* Zr2Al3 (Fdd2): linear response in r2SCAN λ 0.32
* La2MgSnO6 (P21/c, #14): r2SCAN electronic contribution to the dielectric constant 4.23, lowest optical phonon frequency ω_opt(Γ) 86 cm⁻¹, highest Γ-point phonon frequency including LO–TO splitting 655 cm⁻¹, average frequency of the IR-active modes 180 cm⁻¹
* NaPbOCl (P4/nmm, #129): HSE06 calculated band-gap energy 3.42 eV
* FeSeS (P213): r2SCAN electronic contribution to the dielectric constant 16.52, wavenumber of the softest optical phonon 173 cm⁻¹, highest Γ-point phonon frequency including LO–TO splitting 407 cm⁻¹, highest principal index of refraction 4.06, average transverse effective charge of iron -3.71 e
* Pb2TeI2 (P-3m1, #164), carriers: electrons: a model fitted to full electron-phonon transport (PBEsol, on bands fitted to HSE06's, with spin-orbit coupling) peak directionally averaged thermoelectric power factor for electrons, predicted by a model fit to full matrix elements 6.0 μW/(cm K²)
* CaIr2Si2 (I4/mmm, #139), wavelength: 633, thickness: 10: PBE, from the optical spectrum plasma frequency of the Drude term 4.39 eV
* NbSeBr (C2/m, #12): r2SCAN+D4 E_form -1.08 eV/atom
* Pt2H (Cm, #8), treated as non-magnetic: r2SCAN+rVV10 crystal density 18.15 g/cm3, E_coh 4.81 eV/atom, total DOS at the Fermi energy 0.48 per eV per atom
* LiCuTi2O3 (P4/mmm), wavelength: 633, thickness: 10: r2SCAN, for the best-conducting or the mean polarisation (remark: above a zero of ε1 at 1.88 eV that is too damped to count) energy of the lowest-lying plasmon mode for the most conducting or the mean polarization 3.08 eV
* MoRhSi (Pnma, #62): r2SCAN E_form -0.58 eV/atom
* K2MgH4 (I4/mmm, #139), carriers: holes: PBEsol, with HSE06's band energies μh (best axis, full matrix elements) 16 cm²/Vs, μp in the basal plane of a uniaxial (tetragonal, trigonal or hexagonal) crystal 16 cm²/Vs, mobility of holes in the c direction for tetragonal, trigonal or hexagonal symmetry 3 cm²/Vs, weighted hole mobility μ(m*_DOS/me)^(3/2) 66 cm²/Vs, τm (holes) 12 fs, p-type Seebeck coefficient magnitude predicted by that model for 10¹⁸ carriers/cm³ 690 uV/K
* K3S3Cl (Ama2, #40): r2SCAN ε_elec from r2SCAN 2.92
* TaNbS4 (P-3m1): r2SCAN+rVV10 fraction of incident solar radiation absorbed by a flat surface 56 %, quasi-static Q_LSPR (−ε1/ε2) at 633 nm 0.10, reflectivity R(λ = 633 nm) 44 %
* Ti3Mo4B8C2 (Immm, #71): r2SCAN reflectance at a wavelength of 58.4 nm from time-dependent density functional theory 33.8 %, reflectance at a wavelength of 30.4 nm from time-dependent density functional theory 1.64 %, TDDFT absorption depth at 58.4 nm 6.5 nm, TDDFT absorption depth at 30.4 nm 9.7 nm
* NaCa2MgPd2Cd4 (P4/mbm): r2SCAN energy width of the hyperbolic regime 0.00 eV, CIELAB chroma 12, L* 91, a* (+ red, − green) -2, b* (yellowness/blueness) 12, lowest principal plasma energy 4.38 eV
* Mg2Ga2N (P-3m1, #164): r2SCAN+rVV10 fraction of incident solar radiation absorbed by a flat surface 34 %, quasi-static Q_LSPR (−ε1/ε2) at 633 nm 0.63, reflectivity R(λ = 633 nm) 65 %, daylight transmittance at a film thickness of 10 nm 36 %, reflectivity difference ΔR between polarisations at λ = 633 nm 39 points